DFT results

low-density amorphous structure of InGaZnO4 at 5.53 grams per cubic centimetre, O atom (bonded to 1 Ga and 2 Zn; to 2 Ga and 2 Zn without the defect; 3.28 Å from the defect) at interstitial H (charge +1; as a hydroxyl; nearest metals Zn at 2.5 Å, Zn at 2.5 Å, In at 2.8 Å, Zn at 3.4 Å and In at 3.5 Å)
functional: HSE06 on r2SCAN geometries
remark: such values missed their lab check; a learned potential made the glass
C_Q(¹⁷O): 3.35 MHz